Crystal; Space group; Method; Result
Pt5In; C2/m; r²SCAN; "principal component of the electric field gradient at the indium site 1.64 ×10²¹ V/m²; EFG asymmetry (In) 0.80; In NQCC (absolute value) 30.6 MHz; highest ν_NQR(In) 4.83 MHz"
Sc6Sb3As2Se; C2/m; r²SCAN; "principal component of the electric field gradient at the arsenic site -0.56 ×10²¹ V/m²; EFG asymmetry (As) 0.06; As NQCC (absolute value) 4.18 MHz; highest ν_NQR(As) 2.09 MHz; principal component of the electric field gradient at the selenium site -2.02 ×10²¹ V/m²; EFG asymmetry (Se) 0.28"
Ag2SnBi; Pbcm; r²SCAN+rVV10; "principal component of the electric field gradient at the tin site 6.22 ×10²¹ V/m²; EFG asymmetry (Sn) 0.37; principal component of the electric field gradient at the bismuth site 11.3 ×10²¹ V/m²; EFG asymmetry (Bi) 0.40; Bi NQCC (absolute value) 116 MHz; highest ν_NQR(Bi) 19.0 MHz"
La4Ag2N; I4/mmm; r²SCAN; "principal component of the electric field gradient at the silver site 14.0 ×10²¹ V/m²; EFG asymmetry (Ag) 0.00; principal component of the electric field gradient at the nitrogen site 1.38 ×10²¹ V/m²; EFG asymmetry (N) 0.00; N NQCC (absolute value) 0.682 MHz; highest ν_NQR(N) 0.512 MHz"